DFT results

Crystal  Symmetry  Case  Theory  Remark  Enthalpy of formation [eV/atom]
Cd5Hg2Se7  R3m, no. 160  -  DFT-PBEsol  -  -0.45
ordered CrS1.5Se0.5  P3m1, no. 156  -  PET-OMat-S+D3(BJ) (machine-learned potential)  -  -0.73
MgCd2Cu2O5  Cm, no. 8  -  DFT-PBEsol  not the ground state  -1.08
Cu3AsS3Se  Aem2, no. 39  -  DFT-PBEsol  -  -0.21
Fr2KI3  P-3m1, no. 164  P-3m1 configuration, 17% heteroatomic pairs  DFT-HSE06  -  -1.67
Ga2AlN2Sb  P63mc, no. 186  -  rev-vdW-DF2  -  -0.29
Mn2Pd3Ag4Au2  C2/m, no. 12  ferromagnetic  SCAN+rVV10  doubtful: it includes the strain energy of another functional's geometry  -0.22
La4SiSbS2  Imma, no. 74  -  DFT-PBEsol  -  -1.57
Pd5Si  C2/m, no. 12  -  SevenNet-l3i5 (machine-learned potential)  -  -0.36
InZrCu4  F-43m  -  AM05  doubtful: it includes the strain energy of another functional's geometry  -0.16
CsPCl6  F-43m, no. 216  -  MS-B86bl  -  -0.91
Hf2MnSe3S3  Cm  -  r²SCAN+rVV10  doubtful: it includes the strain energy of another functional's geometry  -1.37
FePt5  C2/m  -  DFT-r2SCAN  doubtful: it includes the strain energy of another functional's geometry  -0.18
Ti2RuNi2Pt5  P4/mmm, no. 123  -  DFT-r2SCAN  -  -0.44
ordered Ba0.25Sr0.25Ca0.5ZnSn  C2/m, no. 12  -  SCAN  doubtful: it includes the strain energy of another functional's geometry  -0.59
Ti2MoGe2  P4/mbm  -  rMS-RPBEl  -  -0.61